Cd3Hg3Se5Te in P3m1, -1% biaxial strain in the (10-10) plane | N12 | E(ε) − E(0) 1.318 meV/atom | half-trace of the in-plane stress tensor (compression negative) -0.639 GPa
scheelite-type barium tungsten oxide in I4_1/a, (001)-plane biaxial strain: +1% | DFT-r2SCAN | E(ε) − E(0) 1.123 meV/atom | half-trace of the in-plane stress tensor (compression negative) 1.054 GPa
Pb4SSe2Te in P4/mmm, (001)-plane biaxial strain: +1% | PET-MAD-S 1.6 (machine-learned potential) | E(ε) − E(0) 2.181 meV/atom | half-trace of the in-plane stress tensor (compression negative) 1.121 GPa
BaSn2O3 in C2/c, +0.75% shear deformation between [001] and [010] | DFT-PBEsol | E(ε) − E(0) 0.065 meV/atom | shear stress 0.140 GPa